Calculated properties

DFT-HSE06 predicts that Ir4Bi4Se3S (R3) has a volume of 20.5 Å³ per atom.